According to PBEsol+D3, In6N5P (Cm, #8) has a ΔHf of -0.13 eV per atom.

According to GGA-PBEsol, HfZr3S8 (P-4m2) (remark: doubtful: it includes the strain energy of another functional's geometry) has a ΔHf of -1.38 eV per atom.

According to GGA-PBEsol, InSrPb2O6 (Fm-3m, #225) has a ΔHf of -0.88 eV per atom.

At the PBE+U level, CrCdBO4 (Ccc2, #37) shows a ΔHf of -2.08 eV per atom.